{"compound": "Sr4GaSn3", "space_group": "Pmm2, no. 25", "method": "r²SCAN+rVV10", "shear modulus [GPa]": 26, "Young's modulus [GPa]": 64}
{"compound": "Cu2AlBS4", "space_group": "I-4, no. 82", "method": "phonons at Γ and the response to a field (r²SCAN)", "static permittivity, as AMSET was given it": 8.5, "polar phonon's effective energy [meV]": 56}
{"compound": "Tb4N3", "space_group": "I4/mmm", "method": "r2SCAN meta-GGA", "volume [Å³ per atom]": 17.2}
{"compound": "IrAl3", "space_group": "P63/mmc", "method": "DFT-LDA", "volume [Å³ per atom]": 14.9}
{"compound": "pyrochlore Bi2Sn2O7", "system": "(411) surface plane", "method": "r2SCAN meta-GGA", "surface energy [J/m²]": 1.40}
{"compound": "Cs2Te3", "space_group": "Cmc21", "method": "r²SCAN+rVV10", "density [g/cm³]": 4.83, "energy above competing phases [meV/atom]": -15, "cohesive energy [eV/atom]": 2.74}
{"compound": "Ca6ZrSe8", "space_group": "Fm-3m, no. 225", "method": "r2SCAN meta-GGA", "energy of formation [eV per atom]": -2.17}
{"compound": "InNbO4", "space_group": "P2/c, no. 13", "method": "r2SCAN meta-GGA", "density [g/cm³]": 6.22, "energy above competing phases [meV/atom]": -54, "cohesive energy [eV/atom]": 5.88}
{"compound": "Li4Mn3O8", "space_group": "R-3m, no. 166", "system": "temperature: 300, mass of: Li, mass: 1.5", "method": "Boltzmann equation in r²SCAN+U, with Li's mass set to 1.5", "remark": "without scattering by spins", "lattice thermal conductivity along b at 300 K by the Boltzmann equation in r2SCAN+U, with one element's mass changed [W/(m K)]": 34.61, "lattice thermal conductivity along c at 300 K by the Boltzmann equation in r2SCAN+U, with one element's mass changed [W/(m K)]": 12.85}
{"compound": "mullite-type Al5O6(BO3)", "system": "(010) surface plane", "method": "r2SCAN meta-GGA", "surface energy [J/m²]": 1.47}
{"compound": "Bi3B5O12", "space_group": "Pnma", "method": "r²SCAN, without spin-orbit coupling, over all directions", "mean electron mass [electron masses]": 1.28}
{"compound": "Cu3TaTe4", "space_group": "P-43m, no. 215", "system": "(311) surface plane", "method": "r2SCAN meta-GGA", "remark": "may be polar", "surface energy [J/m²]": 0.55}
{"compound": "CaMn2Al10", "space_group": "Fmmm", "method": "r2SCAN meta-GGA", "energy of formation [eV per atom]": -0.18}
{"compound": "GeTe2", "space_group": "P-3m1, no. 164", "system": "wavelength: 633, thickness: 10", "method": "r²SCAN, from the optical spectrum", "plasma energy of the free electrons [eV]": 8.17}
{"compound": "GaAlSb2", "space_group": "R3m", "method": "strained cells' levels (r²SCAN, without spin-orbit coupling)", "electrons' deformation potential [eV]": 5.2}
{"compound": "ilmenite-type ZnMnO3", "method": "hybrid HSE06, at 300 K with vibrations", "volume at 300 K with vibrations by HSE06 [Å³ per atom]": 9.87}
{"compound": "SnW2O8", "space_group": "C2/c, no. 15", "method": "r²SCAN+rVV10", "calculated band gap [eV]": 3.03}
{"compound": "FeTiO3", "space_group": "P-1", "method": "r²SCAN+U, with HSE06's ε∞", "static permittivity": 20.4}
{"compound": "Y2MnCo2", "space_group": "Immm, no. 71", "method": "r2SCAN meta-GGA", "calculated band gap [eV]": 0.00}
{"compound": "BiMg2O2(AsO4)", "space_group": "Cmcm, no. 63", "system": "(110) surface plane", "method": "r2SCAN meta-GGA", "surface energy [J/m²]": 0.94}
{"compound": "Fe8Ir", "space_group": "R-3", "method": "r2SCAN meta-GGA", "shear modulus [GPa]": 64, "Young's modulus [GPa]": 172}
{"compound": "LiGdTe2", "space_group": "P3m1, no. 156", "method": "r2SCAN meta-GGA", "volume [Å³ per atom]": 32.3}
{"compound": "Ca3Mo2O9", "space_group": "C2/c", "method": "HSE06 hybrid DFT", "net moment [μB per atom]": 0.00}
{"compound": "zinc-blende AlAs", "method": "r2SCAN meta-GGA", "calculated least direct gap [eV]": 2.63, "experiment": "smallest direct gap = 2.9 eV (300 K)"}
{"compound": "dolomite-type MgSn(BO3)2", "method": "r2SCAN meta-GGA", "calculated band gap [eV]": 4.68}
{"compound": "TlTeS", "space_group": "P1, no. 1", "system": "(001) surface plane", "method": "r2SCAN meta-GGA", "surface energy [J/m²]": 0.15}
{"compound": "TaCuAl", "space_group": "Amm2", "method": "r2SCAN meta-GGA", "net moment [μB per atom]": 0.00}
{"compound": "m-LaNbO4", "method": "r²SCANh", "net moment [μB per atom]": 0.00}
{"compound": "B1 HfN", "method": "r2SCAN meta-GGA", "net moment [μB per atom]": 0.00}
{"compound": "Cd2SnGeP4", "space_group": "I-4", "method": "ensemble Monte Carlo (on r²SCAN's valleys corrected by HSE06)", "fall of the electrons' velocity between the field of its maximum and twice that field [%]": 29, "maximum drift velocity of electrons [10⁷ cm/s]": 2.09, "field at which electrons reach 90% of their maximum velocity [kV/cm]": 6.7, "electron mobility along the field by Monte Carlo [cm²/(V s)]": 4500, "field at the electrons' peak velocity [kV/cm]": 9.6, "mean energy of electrons at 100 kV/cm [eV]": 0.612}
{"compound": "Ti4CN", "space_group": "Imma, no. 74", "method": "r²SCAN+rVV10, from the optical spectrum", "plasma energy of the free electrons [eV]": 2.89}
{"compound": "SrIn2N2", "space_group": "R-3m, no. 166", "method": "r2SCAN meta-GGA", "volume [Å³ per atom]": 17.6}